Simulation summary

crystal & case & theory & remark & result \\
\hline
the gas-phase dissociative ionization e⁻ + CaF2 → CaF + F⁺ + 2 e⁻ & - & CCSD(T)//ωB97X-D3(BJ) & not checked against measurements & thermochemical threshold energy at 0 K 23.39 eV \\
dehydrated amorphous SiO2 with 1.4 free OH groups per nm² and strained, exposed Si atoms & MoCl5 adsorbed on a full inhibitor layer of aniline (bound by aniline → C6H6N* + H*; 1.4 per nm²), less one molecule per cell,, A = 1.45 nm², P = 10 Pa & transition-state theory on HSE06-D3(BJ)//r²SCAN+rVV10 & not checked against measurements; one patch of a glass that a learned potential made; the slab has a lower form; with estimated vibrations & log10 of the equilibrium fractional coverage by the intact molecule, ignoring reactions (400 °C) -5.3 \\
bare Cu(111) & ordered monolayer of the thiol C6H6S (R-SH → RS* + ½ H2, R = phenyl), 4.55 molecules per nm², 2 per cell & optB88-vdW on rev-vdW-DF2 geometries & not checked against measurements; without the metal adatoms that real thiolates bind & reaction energy per molecule (from the uncoated surface and the gas, negative if favourable) -1.45 eV \\
B19 WIr & (010) surface orientation, in-plane transport direction orthogonal to [100], no grain boundaries, purely diffuse surface scattering & r²SCAN + a Boltzmann size-effect model & not checked against measurements; its bulk resistivity comes from a calculation that missed its lab check & thin-film resistivity at 295 K (5 nm thick) 20.0 μΩ cm; thin-film resistivity at 295 K (10 nm thick) 15.8 μΩ cm; thin-film resistivity at 295 K (20 nm thick) 13.6 μΩ cm \\
reaction cyclo[C(CCH)CHCHCHCHCH]* → cyclo[C(CCH)CCHCHCHCH]* + H* on Mo(110) precovered with 10.7 O per nm² & supercell area of 1.12 nm² & rev-vdW-DF2 & this method missed its lab check on clean surfaces' barriers; the layer has a lower arrangement that the search missed; the layer rearranges into a higher form than its reference, and a lower one may exist & energy of the transition state less that on the clean surface, both relative to the gas 2.28 eV \\
product complex (PC) for CoCl2 + HI → CoClI + HCl (protolysis, gas phase) & on the quartet potential energy surface & ωB97X-D3(BJ) & - & Co-Cl distance (bond that the reaction breaks) 2.50 Å; Co-Cl Mayer bond order (bond that the reaction breaks) 0.35; H-I distance (bond that the reaction breaks) 4.84 Å; H-I Mayer bond order (bond that the reaction breaks) 0.00; Co-I distance (bond that the reaction forms) 2.44 Å; Co-I Mayer bond order (bond that the reaction forms) 1.16 \\
amorphous InGaO_x (In/Ga = 3/1) & O atom (bonded to 2 In and 1 Ga at 1.85 to 2.18 Å), quenched, defect-free, sample ID 1 & LAK on r²SCAN geometries & such values missed their lab check; a learned potential made the glass & quadrupole coupling C_Q of ¹⁷O 5.24 MHz \\
isolated Co adatom on Pd(111) & - & DFT (PBEsol) & - & distance to the nearest Pd atom (at the easiest hop's saddle) 2.29 Å; height above the clean surface's outermost atom (at the easiest hop's saddle) 1.65 Å; Bader charge (at the easiest hop's saddle) 0.42 e; magnitude of its Hirshfeld spin moment (at the easiest hop's saddle) 2.38 μB \\
the gas-phase dissociative electron attachment e⁻ + CoCl → Co + Cl⁻ & - & r²SCAN-D4//ωB97X-D3(BJ) & not checked against measurements; the double hybrid and the other functionals disagree & thermochemical threshold energy at 0 K 0.39 eV \\
RhF2 adsorbed on Al/Rh-terminated RhAl(110) & - & rev-vdW-DF2 & this method missed its lab check & formation energy (against Rh(s), HF(g) and H2(g)) -0.24 eV \\
amorphous In-Ga-Zn oxide (In:Ga:Zn = 5:1:6) & O atom (bonded to 4 In; 3.37 Å from the defect) at an O vacancy holding one H (charge -1; as H on metal; the missing O was bonded to 1 In, 1 Ga and 1 Zn; nearest metals In at 1.7 Å, In at 2.0 Å, In at 2.3 Å, Zn at 2.3 Å and Zn at 3.7 Å) & HSE06 on r²SCAN geometries & such values missed their lab check; a learned potential made the glass; the structure isn't a minimum in HSE06; metals trap two of the electrons, and in HSE06 such forms are almost never as stable as charge +1 & quadrupole coupling C_Q of ¹⁷O 2.21 MHz \\
O-vacancy defect near the interface of an amorphous HfO2 film on amorphous InGaZnO4 & a-InGaZnO4 side, 2.4 Å from interface 1, local coordination 1 Ga + 2 In + 1 Zn, Fermi level at the valence band maximum of a-InGaZnO4, O2 molecule reference & r2SCAN meta-GGA & one site in one model; includes a wider rearrangement of the stack; not checked against measurements & formation energy (charge +1) 2.03 eV; formation energy (charge 0) 3.56 eV \\